Computed values

We ran DFT-PBEsol on ordered Ba0.5Ca0.5Mg2As2 (space group P2/m) (under biaxial strain of -2.4% in the (001) plane) (remark: without LO-TO splitting) and found that its maximum zone-center phonon frequency (no LO-TO splitting) is 312 cm^-1.